DFT results

[DFT-r2SCAN] Y2Co2Te in P-6m2 (remark: doubtful): C44 = 41.87 GPa, Hill-averaged Poisson ratio = 0.292, polycrystalline longitudinal elastic wave velocity vl = 4.653 km s⁻¹, polycrystalline transverse sound velocity = 2.522 km s⁻¹, θD^el = 297.2 K